Simulation summary

the gas-phase dissociative electron attachment e⁻ + Mg(thd)2 → Mg(thd) + thd⁻, thd: 2,2,6,6-tetramethyl-3,5-heptanedionato | PBE0-D3(BJ)//ωB97X-D3(BJ) (remark: not checked against measurements) | thermochemical threshold at 0 K 2.59 eV
loss of one O atom from adsorbed RuO3 to the Ru(0001) surface, leaving RuO2* and O*, at a carbon precoverage of 3.9 atoms per nm², A = 1.02 nm² | harmonic transition-state theory on rev-vdW-DF2 (remark: this method missed its lab check on clean surfaces' barriers; the layer rearranges into a higher form than its reference, and a lower one may exist; an adsorbed state may be short-lived; the search may have missed a lower arrangement of the layer) | log10 k_fwd (s⁻¹) at 200 °C 12.3 | log10 k_fwd (s⁻¹) at 300 °C 12.5 | log10 k_fwd (s⁻¹) at 400 °C 12.6
initially clean α-MoO3(010) slab in which 7.0 oxygen atoms per nm² have each been exchanged for 2 F, reaction O(surface) + 2 HF(g) → 2 F(surface) + H2O(g), cell area 1.29 nm² | RPA@PBEsol//r2SCAN+rVV10 (remark: not checked against measurements; a rebuilt layer, which a real surface needn't reach; the slab may be too thin) | coverage-averaged reaction energy, 0 → this coverage -0.14 eV
tetragonal (P42/nmc) ZrO2 with Y on 12.5% of the cation sites and F on 6.25% of the anion sites, stress-free, one quasi-random Zr28Y4O60F4 cell | PBEsol (remark: not checked against measurements; the tetragonal cell is distorted, and is tetragonal only on average) | direction-averaged optical permittivity 5.26
diffusion of the interstitial N along the Σ5 (310)[001] symmetric tilt grain boundary in CsCl-type IrAl | RPBE (remark: not checked against measurements) | ΔEm ([001]) 0.54 eV | ΔEm ([1-30]) 2.90 eV | lowest-direction migration energy relative to bulk 0.10 eV | migration barrier in the easiest direction minus the bulk's, plus the segregation energy -2.44 eV
cyclo-CH(CH2CH3)CH2CH2CH2CH2 adsorbed on the Al/Ni-terminated NiAl(110) surface | rev-vdW-DF2 | length of the longest C-C bond within the adsorbed species 1.55 Å
B4 ZnO, lithium at an interstitial site (Li_i) | DD-RSH-CAM (remark: a lower state may be missing; this method missed its lab check) | most positive stable charge state 1 e | minimum stable charge state 0.00 e
gaseous CClBr, name: bromochloromethylene | ωB97X-D3(BJ) | zero-point energy 0.108 eV